Crystal & System & Method & Remark & Result \\
\hline
the gas-phase reaction cyclo[CH(SiI3)CHCHCHCH] → cyclo[CHCHCHCHCHI] + SiI2 & - & r2SCAN+rVV10//PBE0-D3(BJ) & the same calculation in ωB97M-V missed its lab check on main-group barriers; the saddle lies below the separated products & activation enthalpy at 298 K (one step) 226.1 kJ/mol \\
gas-phase abstraction Rh(cod)Cp + CH3 → Rh(cyclo[CH2CH2CHCHCH2CHCHCH])Cp + CH4 & cod: 1,5-cyclooctadiene & PBE0-D3(BJ)//ωB97X-D3(BJ) & the same calculation in ωB97M-V missed its lab check on activation energies & activation enthalpy at 298 K (from separated reactants, doublet path) 17.9 kJ/mol \\
gas-phase reaction Co(MeCp)(C2H4)2 + H2 → CoH(C2H4)2 + MeCpH & - & ωB97M(2)//PBE0-D3(BJ) & not checked against measurements; the saddle lies below the separated products; far from the other functionals; the products need a change of spin; a lower saddle may have been missed; oxidative addition wasn't searched & activation enthalpy at 298 K (one step, from separated reactants) 297.2 kJ/mol \\
gas-phase reaction Al(CH3CH(CH2)CH3)Cl2 → Al(CH3)Cl2 + CH3CHCH2 & - & rev-vdW-DF2//PBE0-D3(BJ) & the same calculation in ωB97M-V missed its lab check on main-group barriers & activation enthalpy at 298 K (one step) 131.7 kJ/mol \\
gas-phase reaction Si2H6 → SiH(SiH3) + H2 & - & ωB97M(2)//PBE0-D3(BJ) & the same calculation in ωB97M-V missed its lab check; the saddle lies below the separated products & activation enthalpy at 298 K (one step) 217.2 kJ/mol \\
gas-phase reaction TiCl3(OiPr) → TiHCl3 + Me2CO & - & CCSD(T)//PBE0-D3(BJ) & not checked against measurements; the saddle lies below the separated products; a structure keeps a stray imaginary mode & activation enthalpy at 298 K (one step) 210.9 kJ/mol \\
gas-phase silylation Ru(C2H5)Cp(CO)2 + SiH4 → Ru(C2H5)(SiH3)(CO)2 + CpH & - & ωB97M-V//ωB97X-D3(BJ) & not checked against measurements & activation enthalpy at 298 K (from separated reactants, singlet path) 182.4 kJ/mol \\
gas-phase reaction CoCp(chd) + NH3 → Co(NH2)(chd) + CpH & chd: 1,3-cyclohexadiene & PBE0-D3(BJ) & not checked against measurements; the products need a change of spin; the barrier from the reactants' complex may be much higher & activation enthalpy at 298 K (one step, from separated reactants) 178.6 kJ/mol; activation entropy at 298 K and 1 bar (one step, from separated reactants) -143 J/(mol K) \\
gas-phase reaction WCl5 + B(OH)(OSiH3)2 → W(OB(OSiH3)2)Cl4 + HCl & second reactant: a molecular model of boron's hydroxyl; surface modeled: silica & ωB97M-V//ωB97X-D3(BJ) & not checked against measurements; strong spin-orbit coupling is left out & activation enthalpy at 298 K (from separated reactants, doublet path) 9.5 kJ/mol \\
metathesis reaction ZnCl$_{2}$ + SiH$_{2}$Cl$_{2}$ → ZnHCl + SiHCl$_{3}$ in the gas phase & - & PW6B95-D3(BJ)//ωB97X-D3(BJ) & not checked against measurements & activation enthalpy at 298 K (from separated reactants, singlet path) 73.1 kJ/mol \\
gas-phase reaction Ti(N(CH3)2)4 + cyclo[NHSiH2NHSiH2] → Ti(cyclo[NSiH2NHSiH2])(N(CH3)2)3 + HN(CH3)2 & second reactant: a molecular model of a silazane ring of two Si; surface modeled: silicon nitride & r2SCAN-D4//ωB97X-D3(BJ) & not checked against measurements; a structure keeps a stray imaginary mode & activation enthalpy at 298 K (from separated reactants, singlet path) 22.6 kJ/mol \\
the gas-phase reaction Ir(Me-amd)(C2H4)2 + NH3 → Ir(NH2)(C2H4)2 + HMe-amd & Me-amd: N,N'-dimethylacetamidinato & ωB97M(2)//PBE0-D3(BJ) & not checked against measurements; the saddle lies below the separated products; the reactants first form a complex; the barrier from the reactants' complex may be much higher & activation enthalpy at 298 K (one step, from separated reactants) -7.2 kJ/mol \\
gas-phase reaction AsH2(OEt) → AsH2(OH) + C2H4 & - & ωB97M(2)//PBE0-D3(BJ) & not checked against measurements & activation enthalpy at 298 K (one step) 265.0 kJ/mol \\
the gas-phase reaction Al(CH3)3 + SiCl(OSiH3)3 → Al(CH3)2Cl + Si(CH3)(OSiH3)3 & second reactant: a molecular model of a chloride; surface modeled: silica & r2SCAN-D4//ωB97X-D3(BJ) & not checked against measurements & activation enthalpy at 298 K (from separated reactants, singlet path) 61.3 kJ/mol \\
gas-phase reaction Co(acac)(C2H4)2 + H2 → CoH(C2H4)2 + Hacac & acac: acetylacetonato & r2SCAN-D4//PBE0-D3(BJ) & not checked against measurements; the saddle lies below the separated products; a ground state's spin is unsure; oxidative addition wasn't searched & activation enthalpy at 298 K (one step, from separated reactants) 104.4 kJ/mol \\
the gas-phase abstraction GeCl2 + H → GeCl + HCl & - & r2SCAN-D4//ωB97X-D3(BJ) & the same calculation in ωB97M-V missed its lab check on activation energies; the saddle lies below the separated products & activation enthalpy at 298 K (from separated reactants, doublet path) -34.0 kJ/mol \\